DFT results

orthorhombic SrCaInN (space group Cmcm) by r²SCAN → DOS within ~0.2 eV of E$_{F}$ 0.298 states/eV per atom
Sr2Sc2O5 (space group C2/m), (010) surface, 8.2 Å film by HISS → theoretical lowest direct band-gap energy E$_{dir}$ 4.885 eV
hexagonal Sc$_{3}$Zn$_{4}$Sn$_{2}$ (space group P-62m) by r²SCAN → theoretical bandgap energy 0.00 eV
(010)-oriented orthorhombic Pd$_{3}$Sb$_{2}$ surface (space group Ibam), 21.7 Å thin film by rMS-RPBEl → work function φ 4.37 eV
(100)-oriented orthorhombic LuScO$_{3}$ surface (space group Pnma), 5.6 Å thin film by HSE06 → theoretical lowest direct band-gap energy E$_{dir}$ 4.233 eV
tetragonal LaPdMnGe$_{2}$ (space group I-4m2) by HSE06 → theoretical bandgap energy 0.00 eV
(11-20)-oriented delafossite ScAgO$_{2}$ surface (space group R-3m), 4.8 Å thin film by r²SCAN+D3(BJ) → ionization energy 4.80 eV
AuBi2F12 (space group P-1), sheet, 1 layer by rVV10 → work function φ 9.52 eV
H2MnAsO5 (space group C2/c), neutral O vacancy (next to 1 As and 1 Mn), 36-atom cell by r²SCAN+rVV10 (remark: not the ground state) → net spin magnetic moment per cell 16 μB, largest local spin magnetic moment μ$_{spin}$ 3.453 μB
monoclinic TiMo$_{2}$S$_{6}$ (space group Cm), Sb incorporated on the Mo sublattice (Sb$_{Mo}$) (site 2 of 2), 1 in every 6 substituted by rVV10 → substitutional energy 3.76 eV
Ti2WSi2 (space group P4/mbm), (101) surface, 10.6 Å film by r²SCAN → theoretical bandgap energy 0.00 eV
orthorhombic SnGe$_{6}$ (space group Imm2) by r²SCAN → DOS within ~0.4 eV of E$_{F}$ 0.033 states/eV per atom
La3BiO (space group R-3m), S substituting for O, 1 in 9 by HSEsol → DOS within ~0.4 eV of E$_{F}$ 0.834 states/eV per atom
Ba2SiO2S2 (space group P21/m), (010) surface, 15.1 Å film by MS-PBEl (remark: doubtful: it includes the strain energy of another functional's geometry) → specific surface energy 0.38 J/m²
rhombohedral TaNb$_{4}$C$_{5}$ (space group R-3m), neutral Ta-on-Nb antisite defect (Ta$_{Nb}$) (site 1 of 2), supercell of 40 atoms by r²SCAN+SOC → DOS within ~0.4 eV of E$_{F}$ 0.342 states/eV per atom
cubic Ca$_{6}$SiGeO$_{2}$ (space group Fm-3m) by GGA-PBEsol (remark: doubtful: the cell and its end members may not have kept one structure) → enthalpy of mixing ΔH$_{mix}$ from the Pm-3m end members Ca$_{3}$GeO and Ca$_{3}$SiO 0.024 meV atom⁻¹
orthorhombic In$_{8}$PAs$_{3}$Sb$_{4}$ (space group Pmm2) by r²SCAN → lattice parameter a 4.469 Å, unit cell dimension b 4.470 Å, lattice constant c 25.13 Å
triclinic Na$_{4}$MgSiGeSe$_{6}$ (space group P1) by HSE06 → theoretical bandgap energy 3.35 eV
In3Ga5P7As (space group Cm), neutral In vacancy (site 2 of 3), 32-atom cell, from the pure elements by GGA-PBEsol (remark: doubtful: it relaxed to a cell whose proportions differ from the given one's by over 8%) → formation energy E$_{f}$ 3.71 eV
Pd4Cu3InSn (space group Cm) by HSE06 → ΔE$_{f}$ -0.48 eV per atom
NbAu$_{4}$, film, in (0001) orientation,, ~12 Å slab cut parallel to {111} of the cubic parent structure, with Ni occupying the outermost Au sites by r²SCAN (remark: doubtful) → total magnetic moment per atom 0.37 Bohr magnetons per atom
monoclinic Sn$_{2}$Si$_{5}$C$_{4}$Ge$_{3}$ (space group Cm), P incorporated on the Ge sublattice (P$_{Ge}$) (next to 4 Si), with 16.7% phosphorus by rev-vdW-DF2 → DOS within ~0.4 eV of E$_{F}$ 0.201 states/eV per atom
chalcostibite CuSbS$_{2}$, C incorporated on the S sublattice (C$_{S}$) (3-fold site), 1 in every 16 substituted by GGA-PBEsol → substitutional energy 4.17 eV
SnZnSeTe (space group P63mc), sheet, 1 layer by r²SCAN (remark: doubtful) → electron affinity (EA) 4.70 eV